compound  space group  functional  remark  result
CsVO3  Pbcm  r2SCAN meta-GGA  -  splitting of the top two valence bands 0.00 eV
YTe2  P4/nmm, No. 129  r2SCAN+rVV10  -  interband contribution to ε_2 at 3 eV 11; interband contribution to ε_2 at 5 eV 11
NbPd2Pt  Pmmn, No. 59  r2SCAN meta-GGA  -  interband contribution to ε_2 at 3 eV 31; interband contribution to ε_2 at 5 eV 8.7
MgGa2Te2Se2  P1, No. 1  r2SCAN+rVV10  -  electron DOS effective mass 0.27 m0; effective conduction band density of states (300 K) 3.5e+18 cm⁻³; E_CB2 − E_CB1 0.25 eV; hole effective mass m_h* 0.71 m0; effective hole mass for density of states calculations 2.1 m0; effective DOS N_v (T = 300 K) 7.7e+19 cm⁻³
Ba2ThP2N6  R-3m, No. 166  r2SCAN meta-GGA  -  hole eff. mass (ab plane) 0.68 m0; m_h* along c 3.1 m0
ZrNiBi  F-43m  r2SCAN meta-GGA  -  interband contribution to ε_2 at 3 eV 18; interband contribution to ε_2 at 5 eV 14
C10H8O4  P-1  r2SCAN+rVV10  -  enthalpy of formation -0.4 eV per atom
CaNbO3  R3c, No. 161  r2SCAN meta-GGA  -  magnitude of the Nb quadrupole coupling constant 5.39 MHz; highest-frequency Nb NQR line 0.899 MHz; zz component of the O electric-field-gradient tensor in its principal axis system 0.93 ×10²¹ V/m²; EFG asymmetry parameter η at the O site 0.85; magnitude of the O quadrupole coupling constant 0.573 MHz; highest-frequency O NQR line 0.155 MHz
SrBiO(AsO4)  P-1  r2SCAN meta-GGA  -  electron effective mass m* 0.80 m0
PuFe2GeC  Cmcm, No. 63  r2SCAN meta-GGA  -  mean atomic volume 14 Å³ per atom
K4OIBr  I4mm, No. 107  r2SCAN+rVV10  -  enthalpy of formation -1.6 eV per atom
Eu2Cd2As3  C2/m, No. 12  r2SCAN+rVV10  -  fraction of incident sunlight absorbed by an opaque specimen 64 %; visible light transmittance of a 10 nm film 40 %; spectral extent of optical hyperbolicity 0.00 eV; average imaginary part of the interband relative permittivity (800–2500 nm) 7.7
Ti4PdCu  Cmmm, No. 65  r2SCAN meta-GGA  metallic, and in good metals electrons carry most of the heat  Pugh ratio (K/G) 2.65; longitudinal elastic wave velocity (v_l) 5.78 km/s; transverse sound velocity 2.89 km/s; average sound speed v_avg 3.25 km/s; θ_D 386 K; κ_min 1.0 W/m-K
ScCoIr  Imma, No. 74  r2SCAN meta-GGA  -  CIELAB lightness L* 82; CIE 1976 a* coordinate -1; b* (CIELAB color) 2; C* 2
CaZnIn2  Cmcm  r2SCAN meta-GGA  -  theoretical E_gap 0.0 eV
WFe4Pt5  P4/mmm, No. 123  r2SCAN meta-GGA  -  elastic stiffness constant C11 447 GPa; elastic stiffness constant C12 84.0 GPa; elastic stiffness constant C13 168 GPa; elastic stiffness constant C33 344 GPa; elastic stiffness constant C44 113 GPa; elastic stiffness constant C66 59.9 GPa
Ti4C3Bi  R-3m, No. 166  r2SCAN meta-GGA  -  enthalpy of formation -0.8 eV per atom
LiAuF2  R-3m, No. 166  r2SCAN meta-GGA  -  enthalpy of formation -2.0 eV per atom
Ca4MgZn5  P4/mmm, No. 123  r2SCAN meta-GGA  -  G 24.1 GPa; E 60.0 GPa; lateral contraction ratio ν 0.24; density 3.70 g/cc; bulk modulus under hydrostatic loading 38.9 GPa; universal anisotropic index 0.88
BaMg2Sb2  I4/mmm, No. 139  r2SCAN+rVV10 shifted to the HSE06 gap  -  ordinary-ray index of refraction at a wavelength of 589 nm 3.60; c-axis refractive index at 589 nm 4.95
Cu2GaAlSe4  I-4, No. 82  r2SCAN meta-GGA  -  zz component of the Ga electric-field-gradient tensor in its principal axis system -0.42 ×10²¹ V/m²; EFG asymmetry parameter η at the Ga site 0.00; magnitude of the Ga quadrupole coupling constant 1.73 MHz; highest-frequency Ga NQR line 0.866 MHz; zz component of the Al electric-field-gradient tensor in its principal axis system -0.088 ×10²¹ V/m²; EFG asymmetry parameter η at the Al site 0.00
Ac2NSBr  C2/m, No. 12  r2SCAN+rVV10  -  effective hole mass parallel to b 0.76 m0; effective mass of holes at 3° to the a-axis 10 m0
La3YIr8  R3m, No. 160  r2SCAN meta-GGA  -  d_NN(Ir–Ir) 2.68 Å; Y–Ir nearest-neighbor distance 3.14 Å; La–Ir nearest-neighbor distance 3.15 Å
La2AlP3  C2/c, No. 15  r2SCAN shifted to the HSE06 gap  -  long-wavelength refractive index 3.43; high-frequency dielectric constant 11.8; index of refraction at 589 nm 3.98; zero-frequency electronic birefringence Δn(0) 0.182; refractive-index anisotropy at 589 nm 0.274; direct absorption onset at α = 1 μm⁻¹ 1.46 eV
SrCo6Ga12  R-3m, No. 166  r2SCAN meta-GGA  -  magnetization M 0.0 Bohr magnetons per atom
K2SrZn2H8  R-3m, No. 166  r2SCAN meta-GGA  -  average atomic basin volume of potassium from Bader analysis 19.9 Å³; average atomic basin volume of strontium from Bader analysis 19.8 Å³; average atomic basin volume of zinc from Bader analysis 16.1 Å³; average atomic basin volume of hydrogen from Bader analysis 11.1 Å³
Ca3Zr2SnN6  C2/m, No. 12  r2SCAN meta-GGA  -  electronic band gap at the r2SCAN level without SOC 1.41 eV
BiGa2Te4  I4/m  r2SCAN+rVV10  -  electron DOS effective mass 0.88 m0; effective conduction band density of states (300 K) 2.1e+19 cm⁻³; energy difference from the first conduction band to the next with the same spin 1.30 eV; hole effective mass m_h* 0.52 m0; effective hole mass for density of states calculations 2.2 m0; effective DOS N_v (T = 300 K) 8.3e+19 cm⁻³
La2Au  Pnma  r2SCAN meta-GGA  -  ρλ product along the least favorable axis 37.8 ×10⁻¹⁶ Ω m²
C28H32B2N8O2S4U  P-1, No. 2  r2SCAN meta-GGA  -  electronic band gap at the r2SCAN level without SOC 1.53 eV
Ba3Y2Cu2PtO10  C2/m  r2SCAN meta-GGA  -  effective mass of holes at 12° to the a-axis 4.7 m0; effective hole mass parallel to b 5.2 m0; m_h* (12° from c*) 25 m0
Sr2CuF6  I4/mmm  HSE06 hybrid DFT  -  size of the largest magnetic moment inside any copper atomic sphere 0.81 Bohr magnetons